monoclinic InGa₂Te₃ (C2/m, #12) was studied in r2SCAN+D3(BJ), where its formation energy equals -0.41 eV per atom.
triclinic Ba₁₀N₄SeS₃ (P1, #1) was studied in PET-OMAD-S (machine-learned potential) (remark: without LO-TO splitting), where its highest zone-center phonon frequency equals 372 cm⁻¹.
DyCu2Ga2 (I4/mmm) was studied in PBEsol (remark: doubtful: the run may have ended in a false, metastable or unconverged electronic or spin state), where its formation energy equals -0.41 eV per atom.
HgCd3TeSe3 (R3m) was studied in HSE06, where its volume equals 30.6 Å³ per atom.
orthorhombic RbCuCaS₂ (Cmme, #67) was studied in r2SCAN (remark: without LO-TO splitting), where its highest zone-center phonon frequency equals 410 cm⁻¹.
Within r2SCAN, trigonal GaAl₂As₃ (P3m1, #156) is found to have a density of 4.224 g/cm³, a mean distance to the nearest neighbour of 2.455 Å, a lattice constant a of 4.012 Å, a lattice constant c of 19.65 Å and a mean distance from the As site to its 4 nearest neighbours of 2.457 Å.
Within GAM, trigonal TaNb₃C₂N₂ (P3m1, #156) is found to have a formation energy of -0.08 eV per atom.
rhombohedral Sc₃Ga₂Al₂N₇ (R3m, #160) (+1.2% axial strain in the [11-20] direction) was studied in HSE06, where its computed band gap equals 1.79 eV.
monoclinic SrZrTi₂O₇ (C2, #5) was studied in revTPSS (remark: doubtful), where its hole mass (harmonic mean over directions) equals 3.027 m_e.
Within PBEsol, monoclinic Hf₂MoSi₂ (C2/m, #12) (same cell size and shape as Hf₂FeSi₂) is found to have a mean distance to the nearest neighbour of 2.444 Å and a mean distance from the Mo site to its 4 nearest neighbours of 2.371 Å.
Within PET-OMat-S (machine-learned potential), Fe7Si (I4/mmm) is found to have a formation energy of -0.15 eV per atom.
Within PET-OMat-S (machine-learned potential), Cd2MgS3 (Cc) is found to have a shear modulus (Hill average) of 18.33 GPa, a Young's modulus (Hill average) of 49.38 GPa, a Poisson's ratio (Hill average) of 0.347, a longitudinal speed of sound in a polycrystal of 4.533 km/s, a transverse speed of sound in a polycrystal of 2.193 km/s and an elastic Debye temperature of 250.7 K.
monoclinic LaNiAl (C2/m, #12) was studied in PBEsol, where its volume equals 20.2 Å³ per atom.
Within HSE06, rhombohedral Li₂AgAsI₆ (R-3, #148) (at a pressure of 4 GPa) is found to have a change in volume of -13.40 %.
Within MS-PBEl, orthorhombic TaRu₃ (Pmm2, #25) is found to have a density of states within about 0.2 eV of the Fermi level of 0.929 states/eV per atom and a mean Fermi velocity of 3.815 10⁵ m/s.
Within PET-OMat-S (machine-learned potential), tetragonal Pd₅Ni₂Sb (I4/mmm, #139) is found to have a lowest optical phonon at the zone centre (negative if imaginary) of 90.27 cm⁻¹.
trigonal Hf₂Sn₃Te₁₀ (P-3m1, #164) (under biaxial strain of -1% in the (0001) plane) was studied in MVS (remark: doubtful: so small a gap may close between the k-points), where its computed band gap equals 0.02 eV.
Within SCAN+rVV10, hexagonal Cu₁₀AlIn (P-62m, #189) is found to have a volume of 12.1 Å³ per atom.
tetragonal CdCuTiSe₄ (I-4, #82) was studied in LDA, where its density of states within about 0.2 eV of the Fermi level equals 0.609 states/eV per atom.
Within PBEsol, Li3AcAs2 (P-3m1) is found to have a lowest optical phonon at the zone centre (negative if imaginary) of 94.17 cm⁻¹.
Within PBEsol, tetragonal Mg₂CuGaSe₄ (I-4, #82) (at a pressure of 2 GPa) is found to have a volume of 23.1 Å³ per atom.
Within MS2, LaAuS2 (Pc) (remark: doubtful: it includes the strain energy of another functional's geometry) is found to have a formation energy of -1.37 eV per atom.
Measurements on VPt3 (Cu3Au type, Pm-3m) find a saturation moment per atom of 0.0253 μB (atomically ordered). hexagonal VPt₃ (P6₃/mmc, #194) (ferromagnetically ordered) was studied in PBEsol, where its net magnetic moment equals 0.14 μB per atom.
Within PBEsol, tetragonal VZnGa₂ (I-4m2, #119) ([001] axis strained by +2.4%, remaining dimensions unchanged) is found to have a density of states within about 0.2 eV of the Fermi level of 0.472 states/eV per atom, a mean Fermi velocity of 3.793 10⁵ m/s, an energy relative to the unstrained cell of 5.415 meV/atom and a uniaxial stress, positive in tension of 5.116 GPa.